Q: What does r²SCAN+U give for K2FeGeO4 [I-4]?
A: The calculated band gap is 2.24 eV.